Computed values

With optB88-vdW//rev-vdW-DF2, we obtain for Ru(acac)3 adsorbed on Ru(10-15) precovered with 1.2 acac per nm² (1.69 nm² cell, acac: acetylacetonate) (remark: the same calculation in rev-vdW-DF2 missed its lab check on clean surfaces) an adsorption energy, with more negative values meaning stronger binding of -4.56 eV and a change in adsorption energy relative to the clean surface (positive = weaker binding) of 1.07 eV.
Calculations on NH3 adsorbed on Mo(321) precovered with 7.2 Br per nm² (1.11 nm² cell) with optB88-vdW//rev-vdW-DF2 (remark: the same calculation in rev-vdW-DF2 missed its lab check on clean surfaces) yield an adsorption energy, with more negative values meaning stronger binding of -1.10 eV and a change in adsorption energy relative to the clean surface (positive = weaker binding) of 0.09 eV.